CdMgSSe (space group P3m1) by PET-OMAD-S (machine-learned potential) -> E_f -0.94 eV per atom
CdZnS₂ (cadmium zinc sulfide) (space group P3m1, No. 156) by PET-MAD-S 1.6 (machine-learned potential) -> E_f -0.89 eV per atom
HfNiGe (hafnium nickel germanide) (space group F4̄3m, No. 216) by PBE -> E_f -0.74 eV per atom
WGeSi (space group P4/nmm) by PBE (remark: doubtful: it includes the strain energy of another functional's geometry) -> E_f -0.11 eV per atom